Calculated properties

added Au atom in a-SiCN:H (H content 39 at.%), in charge state 0, mean value across supercells | DD-PBE0 on r2SCAN geometries (remark: not checked against measurements; the glass is a bond-switching model; a lower path may be missing; charge or spin leaves the guest in some cells) | E$_m$ for migration 10 Å away from the lowest-energy site: 1.36 eV
additional Ag atom in organosilicate glass (SiCOH) with a 25% fraction of CH$_2$ bridging groups, in charge state +1, mean value across supercells | r2SCAN meta-GGA (remark: not checked against measurements; the glass is a bond-switching model) | E$_m$ for migration 10 Å away from the lowest-energy site: 0.74 eV
an extra Co atom in amorphous SiO2 of ordinary density, built by bond switching, charge +1, mean over cells | DD-PBE0 on r2SCAN geometries (remark: not checked against measurements; the glass is a bond-switching model) | E$_m$ for migration 10 Å away from the lowest-energy site: 0.86 eV
Ca atom inserted into amorphous Zr$_2$Al$_2$O$_7$, in charge state +2, mean value across supercells | r2SCAN meta-GGA (remark: not checked against measurements; a learned potential made the glass; a lower path may be missing) | E$_m$ for migration 10 Å away from the lowest-energy site: 4.27 eV
an extra Mo atom in amorphous MgAl2O4, charge +3, mean over cells | r2SCAN+rVV10 on r2SCAN geometries (remark: not checked against measurements; a learned potential made the glass) | E$_m$ for migration 10 Å away from the lowest-energy site: 3.33 eV
Ir atom inserted into amorphous GeO$_2$, in charge state +1, mean value across supercells | r2SCAN meta-GGA (remark: not checked against measurements; a learned potential made the glass; a lower path may be missing; a saddle is unconfirmed) | E$_m$ for migration 10 Å away from the lowest-energy site: 2.56 eV